DFT results

1. OsTl₂Cl₃Br₃ in Fmm2: DFT (PBEsol) lattice parameter a 9.607 Å, unit-cell edge length b 10.05 Å, cell length c 9.938 Å, volumetric mass density 6.539 g/cm3, mean nearest-neighbour distance 2.615 Å, shortest bond length from Os to its first coordination sphere 2.308 Å